formula; symmetry; system; functional; remark; calculated minimum vertical band gap [eV]
SnSb2S2Te2; R3m; (0001) biaxial strain, ε = -2.4%; r2SCAN meta-GGA; doubtful: the gap is so narrow that the bands may be crossed or inverted; 0.429